Compound, Space group, Functional, B0 [GPa]
Ta2TiN3, Amm2, DFT (PBEsol), 324